DFT results

Compound, Space group, System, Method, Remark, Lattice thermal conductivity at 300 K (free paths limited by boundaries to 20 nm) [W/(m K)], Lattice thermal conductivity at 300 K (free paths limited by boundaries to 100 nm) [W/(m K)], Lattice thermal conductivity at 300 K (free paths limited by boundaries to 1000 nm) [W/(m K)]
gallium(III) nitride (GaN), -, "Sb_{Ga} defect, charge state +2, free-carrier scattering neglected, defect concentration 1 × 10²⁰ cm⁻³, directionally averaged", r2SCAN + T-matrix and Boltzmann transport, this method missed its lab check on dopants that give free carriers; the defect's scattering is probably a little low, 17.3, 41.2, 85.3
3C-silicon carbide, #216, "Ni_{C} defect, 1E20 defects/cm3 of charge +2, Ni shifted off its lattice site (interstitial-like, adjacent vacancy), phonon scattering by carriers not included", HSE06 (partly with r2SCAN force constants) + T-matrix and Boltzmann transport, "the same calculation in r2SCAN missed its lab check on dopants that give free carriers; the defect's scattering is probably a little low; may not be converged in the phonon mesh; from a small supercell, whose images affect the defect strongly", 27.2, 51.9, 77.4